First-principles data

α-cristobalite SiO2(101) with 4.9 single silanols per nm², recoil ejection of O from the surface, kick along the outward normal to the O atom, which has 2 O-Si bonds to the surface and lies 1.50 Å below the highest atom, 1.63 nm² cell at 0 K, one trajectory after a recoil of 12.07 eV by r2SCAN molecular dynamics => height gained by the oxygen atom after 74.07 fs 3.50 Å, height gained by the oxygen atom after 98.07 fs 4.01 Å